Calculated properties

bare Ru(0001) versus amorphous Si3N4 with 4.3 F and 4.3 NH per nm², initial uptake of (1-ethyl-1,4-cyclohexadiene)(ethylbenzene)ruthenium with no inhibitor, precursor at 10 Pa by transition-state theory on r2SCAN+rVV10 (no better than guessing on published processes) (remark: this method missed its lab check on sticking probabilities; first steps on ideal surfaces, not a film's selectivity; one patch of a glass that a learned potential made; the limits are for a further step that takes 1 s or no time; the slab has a lower form; this approach missed its lab check on selectivity; uptake on Ru(0001) may be too high; uptake on fluorinated Si3N4 is rough) -> lower limit of the decadic logarithm of the Ru(0001)/fluorinated Si3N4 uptake rate ratio at 150 °C 15.7, lower limit of the decadic logarithm of the Ru(0001)/fluorinated Si3N4 uptake rate ratio at 250 °C 13.8, lower limit of the decadic logarithm of the Ru(0001)/fluorinated Si3N4 uptake rate ratio at 350 °C 12.5, upper estimate of the decadic logarithm of the uptake-rate ratio of Ru(0001) to fluorinated Si3N4 at 150 °C 18.9, upper estimate of the decadic logarithm of the uptake-rate ratio of Ru(0001) to fluorinated Si3N4 at 250 °C 16.2, upper estimate of the decadic logarithm of the uptake-rate ratio of Ru(0001) to fluorinated Si3N4 at 350 °C 14.3